{"compound": "HfSe2IBr", "space_group": "C2", "method": "r²SCAN+D3(BJ)-ATM", "calculated band gap [eV]": 1.6}
{"compound": "Pt3GeSi2", "space_group": "Cm", "system": "in the Pt3PdSi2 lattice", "method": "vdW-DF-cx", "calculated band gap [eV]": 0.0}
{"compound": "ordered Ta0.5Nb0.5PtPd4", "space_group": "C2/m", "system": "+3% uniaxial strain parallel to [100]", "method": "LDA", "calculated band gap [eV]": 0.0}
{"compound": "ordered In0.25Al0.75P", "space_group": "Pmm2", "system": "in the InAl3As4 lattice", "method": "HSE06", "calculated band gap [eV]": 2.3}
{"compound": "ordered LaHf0.75Zr0.25Ge", "space_group": "C2/m", "method": "HSE06", "calculated band gap [eV]": 0.0}
{"compound": "Ga2AlSbAs2", "space_group": "C222", "method": "optB88-vdW", "calculated band gap [eV]": 0.0}
{"compound": "Y2S2Te", "space_group": "Immm", "method": "r2SCAN", "calculated band gap [eV]": 2.2}
{"compound": "SnGe7Si4", "space_group": "P1", "method": "HSE06", "calculated band gap [eV]": 0.9}